Task: estimate the SevenNet-0 (machine-learned potential) result for NiPd₂Sb₄ (nickel palladium antimonide) (space group Cm, #8).
Answer: bulk modulus B0 82 GPa

Task: estimate the PET-OMAD-S+D3(BJ) (machine-learned potential) result for Hf1 S5 Se1 Sn2 (space group Cm, #8).
Answer: bulk modulus B0 44 GPa

Q: What does PET-OMat-S (machine-learned potential) give for C1 Ge7 (space group P4̄3m, #215)?
A: The bulk modulus B0 is 70 GPa.

Q: What does MACE-MPA-0 (machine-learned potential) give for NaCl (sodium chloride)?
A: The bulk modulus B0 is 21 GPa.
In the lab, NaCl (Fm-3m) shows a bulk modulus of 23.8 GPa (302 K, ultrasonic).

Task: estimate the DFT (PBE) result for ordered K₂.₅Na₀.₅AuO (space group I4/mmm, #139).
Answer: bulk modulus B0 23 GPa

Q: What does PET-MAD-S 1.6+D3(BJ) (machine-learned potential) give for InAl₂Ga₃N₆ (indium aluminum gallium nitride) (space group P1, #1)?
A: The bulk modulus B0 is 190 GPa.

Q: What does PET-OMAD-S (machine-learned potential) give for Se (selenium) (space group Pm3̄m, #221)?
A: The bulk modulus B0 is 76 GPa.
Measurements on Se (P3121) find a bulk modulus of 9.097 GPa.

Task: estimate the PET-OMat-S (machine-learned potential) result for FeCoNi2 (space group P4mm).
Answer: bulk modulus B0 176 GPa

Task: estimate the DFT (PBEsol) result for intermetallic TaCo₂Al (space group P4/mmm, #123).
Answer: bulk modulus B0 217 GPa

Task: estimate the DFT (PBEsol) result for ordered GaSb₀.₂₅P₀.₇₅ (space group P4̄3m, #215).
Answer: bulk modulus B0 73 GPa

Q: What does PET-OMAD-S (machine-learned potential) give for ordered Rb₀.₅K₀.₅WO₃ (space group Fm3̄m, #225)?
A: The bulk modulus B0 is 207 GPa.

Q: What does DFT (PBEsol) give for Pd (palladium)?
A: The bulk modulus B0 is 206 GPa.
In the lab, it shows a bulk modulus of 187 GPa (fcc).